Formula & Symmetry & Case & Method & Result \\
\hline
B$_{5}$N$_{4}$P & No. 119 & - & HSE06 hybrid DFT & cell length a 2.676 angstrom; lattice parameter c 19.05 angstrom; density 3.435 g/cm³; mean NN distance 1.621 angstrom; mean bond length at the P site for 4-fold coordination 1.843 angstrom \\
Ru9Ir7 & P3m1 & Au substituting for Ru (site 8 of 9), 3.7% Au & r2SCAN meta-GGA & cell length a 2.718 angstrom; lattice parameter c 34.74 angstrom; average bond length at the dopant site (12 nearest neighbors) 2.741 angstrom; volumetric strain based on volume per atom 0.551 % \\
C2HO2 & P21/m & - & r2SCAN+D3(BJ) & cell length a 6.073 angstrom; unit-cell parameter b 5.105 angstrom; lattice parameter c 6.085 angstrom \\
BaSc$_{4}$Al$_{5}$ & No. 123 & point defect Ga$_{\mathrm{Al}}$ (site 3 of 3), site fraction 1/20 & r2SCAN meta-GGA & cell length a 3.494 angstrom; lattice parameter c 17.76 angstrom; average bond length at the dopant site (14 nearest neighbors) 3.132 angstrom; volumetric strain based on volume per atom -0.128 % \\
BaBiO3 & P-1 & - & DFT (PBEsol) & cell length a 6.115 angstrom; unit-cell parameter b 6.115 angstrom; lattice parameter c 6.147 angstrom \\
MgPd$_{2}$Ag & No. 123 & point defect Au$_{\mathrm{Pd}}$, site fraction 1/16 & r2SCAN meta-GGA & cell length a 4.138 angstrom; lattice parameter c 3.709 angstrom; average bond length at the dopant site (12 nearest neighbors) 2.846 angstrom; volumetric strain based on volume per atom 0.421 % \\
In$_{2}$GaAs$_{2}$Sb & No. 25 & point defect Si$_{\mathrm{Ga}}$ (next to 4 As), site fraction 1/4 & r2SCAN meta-GGA & cell length a 4.332 angstrom; unit-cell parameter b 4.346 angstrom; lattice parameter c 18.24 angstrom; average bond length at the dopant site (4 nearest neighbors) 2.442 angstrom; volumetric strain based on volume per atom -0.012 % \\
Y$_{2}$Pd$_{4}$GaSn$_{3}$ & No. 21 & point defect Cu$_{\mathrm{Pd}}$ (site 2 of 3), site fraction 1/12 & r2SCAN meta-GGA & cell length a 6.186 angstrom; unit-cell parameter b 6.162 angstrom; lattice parameter c 10.85 angstrom; average bond length at the dopant site (4 nearest neighbors) 2.584 angstrom; volumetric strain based on volume per atom -0.412 % \\
Y$_{4}$ScAs$_{5}$ & No. 87 & point defect Hf$_{\mathrm{Sc}}$, site fraction 1/4 & r2SCAN meta-GGA & cell length a 9.087 angstrom; lattice parameter c 5.762 angstrom; average bond length at the dopant site (6 nearest neighbors) 2.786 angstrom; volumetric strain based on volume per atom -0.477 % \\
chalcopyrite CdSnAs2 & I-42d & Co substituting for Cd, 1 in 8 & r2SCAN meta-GGA & cell length a 6.099 angstrom; lattice parameter c 11.89 angstrom; average bond length at the dopant site (4 nearest neighbors) 2.276 angstrom; volumetric strain based on volume per atom -2.633 % \\
ZnSiO$_{3}$ & No. 72 & point defect Sn$_{\mathrm{Si}}$, 25% Sn-doped & DFT (PBEsol) & cell length a 9.489 angstrom; unit-cell parameter b 11.13 angstrom; lattice parameter c 5.497 angstrom; average bond length at the dopant site (4 nearest neighbors) 1.939 angstrom; volumetric strain based on volume per atom 3.662 % \\
Ru3PtPd2Si3 & Pm & Zn substituting for Pt, 1 in 4 & r2SCAN meta-GGA & cell length a 6.147 angstrom; unit-cell parameter b 3.737 angstrom; lattice parameter c 6.076 angstrom; average bond length at the dopant site (12 nearest neighbors) 2.666 angstrom; volumetric strain based on volume per atom -0.323 % \\
Hf2IrAl3 & P63/mmc & Pt substituting for Ir, 1 in 6 & r2SCAN meta-GGA & cell length a 5.227 angstrom; lattice parameter c 8.401 angstrom; average bond length at the dopant site (6 nearest neighbors) 2.605 angstrom; volumetric strain based on volume per atom 0.165 % \\
Zr$_{5}$NbC$_{5}$ & No. 12 & - & r2SCAN meta-GGA & cell length a 10.40 angstrom; unit-cell parameter b 4.664 angstrom; lattice parameter c 6.608 angstrom; density 6.648 g/cm³; mean NN distance 2.275 angstrom; β (conventional cell) 108.4 degrees \\
RbBS3 & P21/c & Cs substituting for Rb, 1 in 8 & HSE06 hybrid DFT & cell length a 7.263 angstrom; unit-cell parameter b 12.08 angstrom; lattice parameter c 5.846 angstrom; average bond length at the dopant site (11 nearest neighbors) 3.693 angstrom; volumetric strain based on volume per atom 1.101 % \\
HfTiAsP & P63mc & Te substituting for P, 1 in 8 & r2SCAN meta-GGA & cell length a 3.684 angstrom; lattice parameter c 12.21 angstrom; average bond length at the dopant site (6 nearest neighbors) 2.754 angstrom; volumetric strain based on volume per atom 2.522 % \\